DFT results

| Crystal | Case | Functional | Remark | In-plane stress along the cell's 5.24 Å edge (of the equally strained bulk crystal, positive if tensile) [GPa] | In-plane stress perpendicular to the cell's 5.24 Å edge (of the equally strained bulk crystal, positive if tensile) [GPa] | In-plane shear stress magnitude along the cell's 5.24 Å edge (of the equally strained bulk crystal) [GPa] |
|---|---|---|---|---|---|---|
| freestanding (010)-oriented antipolar Pbca ZrO2 thin film with a thickness of 6 cation layers | planes indexed in a 10.1 × 5.3 × 5.1 Å lattice, strained by +3% along both in-plane axes, bare surfaces | r²SCAN+rVV10 | not checked against measurements | 12.18 | 11.42 | 0.00 |